{"compound": "Pd14InSb", "space_group": "P4/mmm, No. 123", "system": "neutral Pd monovacancy (site 4 of 5), relative to the pure elements, supercell of 32 atoms", "method": "PET-OMAD-S (machine-learned potential)", "E_form [eV]": 1.7}
{"compound": "TiW2MoAl12", "space_group": "Pmm2, No. 25", "system": "neutral Mo-on-W antisite (site 2 of 2), relative to the pure elements, supercell of 32 atoms", "method": "r²SCAN-L", "remark": "doubtful: it includes the strain energy of another functional's geometry", "E_form [eV]": -0.7}
{"compound": "Ga5Al2As5Sb2", "space_group": "P1, No. 1", "system": "neutral Al-on-As antisite (site 3 of 5), relative to the pure elements, supercell of 28 atoms", "method": "PET-MAD-S 1.6 (machine-learned potential)", "E_form [eV]": 3.0}
{"compound": "SiTe2", "space_group": "C2/c", "system": "neutral Si interstitial, 36-atom cell, Te-rich", "method": "OFR2", "remark": "doubtful: it includes the strain energy of another functional's geometry", "E_form [eV]": 1.7}
{"compound": "NbCoNiAl", "space_group": "F-43m, No. 216", "system": "neutral Ni monovacancy, relative to the pure elements, supercell of 32 atoms", "method": "optB88-vdW", "remark": "doubtful: it includes the strain energy of another functional's geometry", "E_form [eV]": 0.4}
{"compound": "Cd5Hg2ZnS8", "space_group": "P1, No. 1", "system": "neutral native Cd interstitial, relative to the pure elements, supercell of 32 atoms", "method": "PET-MAD-S 1.6 (machine-learned potential)", "E_form [eV]": 0.8}
{"compound": "ScAu2Al", "space_group": "Fm-3m, No. 225", "system": "neutral Au monovacancy, relative to the pure elements, supercell of 32 atoms", "method": "PBEsol", "E_form [eV]": 1.2}
{"compound": "Pb6SnSe7", "space_group": "C2/m, No. 12", "system": "neutral Pb-on-Se antisite (site 1 of 4), relative to the pure elements, supercell of 42 atoms", "method": "vdW-DF2", "remark": "doubtful: it includes the strain energy of another functional's geometry", "E_form [eV]": 3.3}
{"compound": "In2SeS", "system": "neutral In monovacancy (next to 1 In, 2 S and 1 Se) in a sheet, relative to the pure elements, supercell of 32 atoms", "method": "r²SCAN", "E_form [eV]": 3.1}
{"compound": "Zr3Ni4Si4", "space_group": "Immm, No. 71", "system": "neutral native Si interstitial, relative to the pure elements, supercell of 33 atoms", "method": "PBEsol", "E_form [eV]": 2.2}
{"compound": "MgBi2Te4", "space_group": "R-3m, No. 166", "system": "neutral Te-on-Bi antisite, relative to the pure elements, supercell of 28 atoms", "method": "optB88-vdW", "remark": "doubtful: it includes the strain energy of another functional's geometry", "E_form [eV]": 1.4}
{"compound": "MgY8S4", "space_group": "C2/m, No. 12", "system": "neutral Mg-on-Y antisite (site 1 of 2), relative to the pure elements, supercell of 26 atoms", "method": "SG4", "remark": "doubtful: it includes the strain energy of another functional's geometry", "E_form [eV]": 1.5}
{"compound": "Pb3SnSSe3", "space_group": "Pmm2, No. 25", "system": "neutral native S interstitial, relative to the pure elements, supercell of 32 atoms", "method": "LDA+SOC", "remark": "doubtful: it includes the strain energy of another functional's geometry", "E_form [eV]": 0.5}
{"compound": "TiPt2S3Se3", "space_group": "Cm, No. 8", "system": "neutral S monovacancy (site 1 of 3), relative to the pure elements, supercell of 27 atoms", "method": "HSE06+D3(BJ)", "remark": "doubtful: it includes the strain energy of another functional's geometry", "E_form [eV]": 2.3}
{"compound": "Ga2Al2P3As", "space_group": "C2, No. 5", "system": "neutral Ga monovacancy, relative to the pure elements, supercell of 32 atoms", "method": "HSE06", "remark": "doubtful: it includes the strain energy of another functional's geometry", "E_form [eV]": 5.2}
{"compound": "MgS", "space_group": "Pmmn, No. 59", "system": "neutral Mg monovacancy (site 2 of 2), S-rich limit, 72-atom supercell", "method": "r²SCAN+D4", "E_form [eV]": 3.2}